Calculated properties

HSE06 hybrid DFT gives a neutral vacant ruthenium site in IrRuYSi2 (No. 119) (25-atom supercell, referenced to the pure elements) (remark: doubtful: it includes the strain energy of another functional's geometry) a defect formation energy of 2.76 eV.
HSE06+D3(BJ) predicts that a neutral selenium antisite on the sulfur site (site 1 of 3) in SnHf2S3Se3 (No. 156) (63-atom supercell, referenced to the pure elements) (remark: doubtful: it includes the strain energy of another functional's geometry) has a defect formation energy of 0.43 eV.
r2SCAN+D3(BJ) gives a neutral Hf interstitial in HfSnS4 (C2/m) (36-atom cell, from the pure elements) a defect formation energy of -3.31 eV.
r2SCAN meta-GGA gives a neutral Kr interstitial in Au4In (C2/m) (30-atom cell, In-rich) a defect formation energy of 5.88 eV.
HSE06 hybrid DFT gives a neutral vacant magnesium site (site 2 of 2) in GaSc3Mg2O8 (No. 8) (28-atom supercell, referenced to the pure elements) (remark: doubtful: it includes the strain energy of another functional's geometry) a defect formation energy of 9.46 eV.
MACE-MPA-0 (machine-learned potential) gives a neutral V-on-Hf antisite (site 2 of 2) in Hf4VC5 (R-3m) (30-atom cell, from the pure elements) a defect formation energy of 1.67 eV.
r2SCAN+D3(BJ)-ATM gives a neutral vacant copper site in Cu2TiGe (No. 123) (32-atom supercell, referenced to the pure elements) a defect formation energy of 1.03 eV.
DFT (PBEsol) gives a neutral Ga vacancy in Y3GaN (Pm-3m) (40-atom cell, from the pure elements) a defect formation energy of 4.30 eV.
HSE06 hybrid DFT gives a neutral vacant nitrogen site (next to 2 Hf, 2 Ti and 2 Zr) in ordered Hf0.375Zr0.375Ti0.25N (No. 8) (48-atom supercell, referenced to the pure elements) (remark: doubtful: it includes the strain energy of another functional's geometry) a defect formation energy of 3.15 eV.
r2SCAN meta-GGA gives a neutral vacant copper site (next to 1 Ag, 3 Au, 2 Cu and 4 Sn) in Sn2Cu2Au3Ag (No. 6) (32-atom supercell, referenced to the pure elements) (remark: doubtful: it includes the strain energy of another functional's geometry) a defect formation energy of 0.16 eV.
vdW-DF3-opt1 gives a neutral vacant tin site (site 2 of 8) in Sn8Si7C (No. 1) (32-atom supercell, referenced to the pure elements) (remark: doubtful: it includes the strain energy of another functional's geometry) a defect formation energy of 1.38 eV.
r2SCAN meta-GGA predicts that a neutral interstitial oxygen atom in InSc2YN4 (No. 65) (32-atom supercell, referenced to the pure elements) has a defect formation energy of -0.01 eV.
DFT (PBEsol) gives a neutral platinum antisite on the zirconium site in Pt3Ti2Zr3 (No. 193) (32-atom supercell, referenced to the pure elements) a defect formation energy of 0.21 eV.
HSE06 hybrid DFT predicts that a neutral tantalum antisite on the ruthenium site in ordered Ta1.5Nb0.5WRu (No. 25) (32-atom supercell, referenced to the pure elements) (remark: doubtful: it includes the strain energy of another functional's geometry) has a defect formation energy of 1.23 eV.
PET-OMAD-S (machine-learned potential) predicts that a neutral niobium antisite on the tantalum site (site 1 of 2) in ordered TiTa0.75Nb0.25C2 (No. 2) (32-atom supercell, referenced to the pure elements) has a defect formation energy of 0.23 eV.
PET-OMat-S (machine-learned potential) gives a neutral vacant nickel site in Ni2PdMn (No. 123) (32-atom supercell, referenced to the pure elements) a defect formation energy of 1.38 eV.